## OH-terminated amorphous InGaZnO$_4$ (6.9 OH nm⁻²), surface Ga atom (bonded to 4 O, and to F of the adsorbate; 1.8 Å below the adsorbate-free surface's top heavy atom) beside reacted NF3 (split into FNO (with O from the slab, with no bond to the surface), F (on Ga and Zn) and F (on Ga)), adsorption density 0.86 nm⁻²
r2SCAN on r2SCAN+rVV10 geometries results
remark: one small patch, and a learned potential made the glass; the surface is metastable, as it has a lower form; other products may be lower
Bader charge on Ga in the ground state: 1.98 e
net Bader charge of the core-ionized gallium atom, core-hole charge included: 2.37 e